Computed values

compound  space group  case  method  remark  result
p(2×1)-O/Mo(110) (0.5 ML, threefold hollow)  -  surface O atom (bonded to 3 Mo, and to Al of the adsorbate; 0.2 Å above the adsorbate-free surface's top heavy atom; one of 2 alike) beside reacted AlEt3 (split into C4H10Al (on O) and C2H5 (on Mo)), surface coverage 0.89 nm⁻²  r2SCAN on r2SCAN+rVV10 geometries  other products may be lower  Bader charge on O in the ground state -1.33 e; q_Bader(O) with the core hole (hole charge included) -0.88 e; initial-state ΔBE(O 1s) range across like atoms (max − min) 0.13 eV
hydroxylated monoclinic ZrO₂(-111) surface (4.5 bridging OH/nm²)  -  surface O atom (bonded to H and Zr; accepting an H bond from O; 0.8 Å above the adsorbate-free surface's top heavy atom) beside intact adsorbed MeOH, surface coverage 0.75 nm⁻²  r2SCAN on r2SCAN+rVV10 geometries  a bond of the surface opens  Bader charge on O in the ground state -1.28 e; q_Bader(O) with the core hole (hole charge included) -0.78 e
hydroxylated α-cristobalite SiO₂(101) (single silanols, 4.9 OH/nm²)  -  surface O atom (bonded to Si, and to Si of the adsorbate; level with the adsorbate-free surface's top heavy atom) beside the adsorbed product of the step O-SiMe2(NMe2)* + H → O-SiMe(NMe2)(CH2)* + H2 (earlier: SiMe2(NMe2)2 binds at O-H and loses NMe2 as HNMe2), surface coverage 0.61 nm⁻²  r2SCAN on r2SCAN+rVV10 geometries  the product may have lower forms  Bader charge on O in the ground state -1.63 e; q_Bader(O) with the core hole (hole charge included) -0.91 e
bare β-Ga2O3(010)  -  surface O atom (bonded to H and 2 Ga; 0.2 Å below the adsorbate-free surface's top heavy atom) beside reacted acetylacetone (enol) (split into C5H7O2 (on Ga) and H (on O)), coverage 0.73 per nm²  r2SCAN on r2SCAN+rVV10 geometries  the surface is metastable, as it has a lower form; other products may be lower  Bader charge on O in the ground state -1.27 e; q_Bader(O) with the core hole (hole charge included) -0.84 e
amorphous Al₂O₃ surface with OH at an areal density of 7.2 nm⁻²  -  surface O atom (bonded to H and Al, and to Al of the adsorbate; level with the adsorbate-free surface's top heavy atom) beside intact adsorbed Al(NMe2)3, surface coverage 0.90 nm⁻²  r2SCAN on r2SCAN+rVV10 geometries  one small patch, and a learned potential made the glass; the surface is metastable, as it has a lower form; at best metastable, as a reacted form is lower; a bond of the surface opens  Bader charge on O in the ground state -1.51 e; q_Bader(O) with the core hole (hole charge included) -0.92 e
hydroxylated m-HfO₂(-111) slab with 2.3 singly coordinated and 2.3 bridge-bonded OH groups per nm² of surface  -  surface O atom (bonded to Hf, and to Hf of the adsorbate; accepting an H bond from O; level with the adsorbate-free surface's top heavy atom) beside the adsorbed product of the step O-Hf(NEtMe)3* + H2O → O-Hf(NEtMe)2(OH)* + HNEtMe (earlier: Hf(NEtMe)4 binds at O-H and loses NEtMe as HNEtMe), surface coverage 0.76 nm⁻²  r2SCAN on r2SCAN+rVV10 geometries  the product may have lower forms  Bader charge on O in the ground state -1.24 e; q_Bader(O) with the core hole (hole charge included) -0.74 e
IGZO  P2/m  pair made of a substitutional Al impurity at the Zn site and a substitutional Li impurity at the Zn site (Al_Zn–Li_Zn), row-ordered Ga/Zn, charge state 0  r2SCAN  -  q_Bader(O) for one atom 1.3 Å from the defect center -1.38 e; q_Bader(O) for one atom 1.5 Å from the defect center -1.44 e; q_Bader(O) at 2.7 Å from the defect centre (mean of 2 atoms, lower-valued of 2 distinct sets there) -1.45 e; mean Bader charge on the 2 O atoms in the higher-valued of 2 groups at 2.7 Å from the defect centre -1.32 e; Ga Bader charge averaged over 4 atoms located 2.8 Å from the center of the defect 1.92 e; partial charge q from Bader analysis of one O atom 3.3 Å away from the defect center, the lower in signed value of 2 types there -1.40 e
AlN(0001) with three OH and one H₂O per four outermost Al atoms, one on each  -  surface O atom (bonded to 2 H and Al; donating an H bond to Cl, donating an H bond to O; 0.1 Å below the adsorbate-free surface's top heavy atom) beside reacted HfCl4 (split into Cl3Hf (on O) and Cl (with no bond to the surface)), surface coverage 1.00 nm⁻²  r2SCAN on r2SCAN+rVV10 geometries  the slab has an unscreened polarization field; the surface is metastable, as it has a lower form; other products may be lower  Bader charge on O in the ground state -1.47 e; q_Bader(O) with the core hole (hole charge included) -0.88 e
monoclinic HfO₂(010) slab contacted on both sides by TiN(001)  -  O atom (bonded to 4 Hf at 2.13 to 2.46 Å and 1 Ti at 2.30 Å; 2.2 Å into the monoclinic HfO2(010) from the electrode's outer plane) in a stack  r2SCAN  one small model of the interface; the stack has a lower, rebuilt form  Bader charge on O in the ground state -1.45 e; change in the atom's electron count on creating its core hole, for bands within about 1 eV of the Fermi level 0.00
Si(100)-(2×1) with every dimer capped by one OH and one H, the OH groups aligned on one side of the row  -  O atom (in CH4O2S, which has no bond to the surface; bonded to H and S; donating an H bond to O) of reacted MeSO3H (split into CH4O2S (with no bond to the surface) and O (on Si)), surface coverage 0.85 nm⁻²  r2SCAN on r2SCAN+rVV10 geometries  other products may be lower  Bader charge on O in the ground state -1.23 e; q_Bader(O) with the core hole (hole charge included) -0.82 e; core-hole-induced increase in the adsorbate's Bader electron count (overestimates CT) 0.13
HfSiO4  I41/amd  vacancy of Si next to interstitial H, charge -3  r2SCAN  -  q_Bader(O) for one atom 1.3 Å from the defect center -1.33 e; q_Bader(O) for one atom 1.8 Å from the defect center -1.20 e; q_Bader(O) for one atom 1.9 Å from the defect center -1.20 e; q_Bader(O) for one atom 2.0 Å from the defect center -1.18 e; q_Bader(Hf) for one atom 2.7 Å from the defect center 2.71 e; q_Bader(Hf) for one atom 2.9 Å from the defect center 2.69 e
bare Ir(111) slab  -  O atom (bonded to C and Si, and to Ir of the surface) of intact adsorbed SiMe3(OMe), surface coverage 0.98 nm⁻²  r2SCAN on r2SCAN+rVV10 geometries  -  Bader charge on O in the ground state -1.34 e; q_Bader(O) with the core hole (hole charge included) -0.81 e; core-hole-induced increase in the adsorbate's Bader electron count (overestimates CT) 0.34
bixbyite indium(III) oxide  Ia-3  pair made of a substitutional Al impurity at the In site and a substitutional Si impurity at the In site (Al_In–Si_In), net charge +1, on 6-fold In (In–O distance 2.18 Å) and 6-fold In (In–O distances 2.13 to 2.23 Å) sites  r2SCAN  -  partial charge q from Bader analysis of one O atom 1.4 Å away from the defect center, the lower in signed value of 2 types there -1.50 e; q_Bader(O) for one atom 1.4 Å from the defect center (higher of 2 distinct values at this distance) -1.39 e; partial charge q from Bader analysis of one O atom 2.5 Å away from the defect center, the lower in signed value of 2 types there -1.48 e; q_Bader(O) for one atom 2.5 Å from the defect center (higher of 2 distinct values at this distance) -1.39 e; q_Bader(O) for one atom 2.6 Å from the defect center -1.49 e; q_Bader(In) for one atom 2.7 Å from the defect center 1.93 e
wurtzite zinc oxide  -  pair made of a substitutional Al impurity at the Zn site and a Zn vacancy (Al_Zn–V_Zn), defect charge of -1  r2SCAN  -  q_Bader(O) for one atom 3.3 Å from the defect center -1.43 e; q_Bader(Zn) for one atom 3.5 Å from the defect center 1.27 e; q_Bader(Zn) for one atom 3.6 Å from the defect center 1.28 e; q_Bader(O) for one atom 3.6 Å from the defect center -1.24 e; Zn Bader charge averaged over 3 atoms located 4.2 Å from the center of the defect 1.27 e; Zn Bader charge averaged over 2 atoms located 4.3 Å from the center of the defect 1.27 e
HfO₂ (amorphous) contacted on both sides by Ti₃AlC(001)  -  O atom (bonded to 3 Hf at 2.04 to 2.19 Å and 1 Ti at 2.08 Å; 2.1 Å into the amorphous HfO2 from the electrode's outer plane) in a stack  r2SCAN  one small model of the interface; the stack's own moments are left out  Bader charge on O in the ground state -1.45 e; change in the atom's electron count on creating its core hole, for bands within about 1 eV of the Fermi level -0.02
anatase titanium dioxide  I4₁/amd  substitutional Y impurity at the Ti site (Y_Ti), defect charge of -1  r2SCAN  -  O Bader charge averaged over 4 atoms located 2.1 Å from the center of the defect -1.19 e; O Bader charge averaged over 2 atoms located 2.2 Å from the center of the defect -1.20 e; Ti Bader charge averaged over 4 atoms located 3.1 Å from the center of the defect 2.32 e; Ti Bader charge averaged over 4 atoms located 3.8 Å from the center of the defect 2.32 e; q_Bader(O) for one atom 3.9 Å from the defect center -1.17 e; O Bader charge averaged over 2 atoms located 4.4 Å from the center of the defect -1.16 e